Calculated properties

Q: What does r2SCAN meta-GGA give for Rb3BiF7 in Cm, #8?
A: The magnetic moment per atom is 0.0 Bohr magnetons per atom.